DFT results

At the DFT-r2SCAN level, Ca3Ni4As4 in Immm shows a mean ε2 of the transitions between bands from 800 to 2500 nm of 17.4, a mean absorption of a small sphere in water from 700 to 1350 nm of 8.2 μm² per μm³ and a mean absorption of a small sphere in water from 400 to 700 nm of 14.2 μm² per μm³.